DFT results

crystal, symmetry, system, theory, formation energy with Fermi level in mid gap [eV]
La2ZnTiO6, P21/c, "Ti vacancy, under the most favorable growth conditions for the defect", r²SCAN with HSE06 band edges, 1.22
Cu2HgGeSe2S2, C2, "N substitutional on S, under the most favorable growth conditions for the defect", r²SCAN with HSE06 band edges, 2.67